orthorhombic AlGe₂ [Pmma, orthorhombic]; r²SCAN; G 46 GPa; elastic modulus 114 GPa
Si6As8Se3 [P31m]; r²SCAN+D4; G 20 GPa; elastic modulus 48 GPa
rhombohedral Sc₇B₈O₃ [R3̄m, rhombohedral]; r²SCAN; G 173 GPa; elastic modulus 400 GPa
orthorhombic CoNi₂Si₆ [Cmcm, orthorhombic]; GGA-PBEsol; G 83 GPa; elastic modulus 215 GPa
tetragonal KBaSr₂Sc₂W₂O₁₂ [P4̄m2, tetragonal]; r²SCAN+rVV10; G 100 GPa; elastic modulus 251 GPa
La5AuTe4 [I4/mmm]; r²SCAN; G 24 GPa; elastic modulus 63 GPa
YAl(BO3)2 [R-3]; r²SCAN; G 87 GPa; elastic modulus 225 GPa
GeSbTe [P3m1]; r²SCAN+rVV10; G 25 GPa; elastic modulus 60 GPa
PtSnSb2 [Immm]; r²SCAN+rVV10; G 39 GPa; elastic modulus 103 GPa
rhombohedral MgGe₃Te₄ [R3m, rhombohedral]; r²SCAN+rVV10; G 28 GPa; elastic modulus 70 GPa
orthorhombic TlPbMn₂SeBr₅ [Amm2, orthorhombic]; r²SCAN+U+rVV10; G 15 GPa; elastic modulus 40 GPa
tetragonal Li₂La₂Pr₄Ga [I4/mmm, tetragonal]; GGA-PBEsol; G 17 GPa; elastic modulus 42 GPa